At the SCAN0 level, CaC2-type BaO₂ (ε_[110] = -0.75%, uniaxial) shows a computed VBM–CBM gap of 4.83 eV.

At the GGA-PBEsol level, Ag₂Ir₂CaBa₃N₂ (#69) shows a computed VBM–CBM gap of 0.00 eV.

According to r²SCAN, AgPdLuMg (#216) has a computed VBM–CBM gap of 0.00 eV.

According to HISS, CoRbSe₂ (#119) has a computed VBM–CBM gap of 0.00 eV.

According to GW (G0W0@r²SCAN), K2MgCdAs2 (P-4m2) has a computed VBM–CBM gap of 1.39 eV.

At the GGA-PBEsol level, Rb (#70) shows a computed VBM–CBM gap of 0.00 eV. Measurements on Rb (Im-3m) find a band gap of 0 eV (a metal, no gap).

At the HSE06 level, NbTi₂Si₂ (#127) shows a computed VBM–CBM gap of 0.00 eV.

According to HSE12s+SOC, TaNb3Se2 (P4mm) (+3% biaxial strain in the (001) plane, other dimensions held) has a computed VBM–CBM gap of 0.00 eV.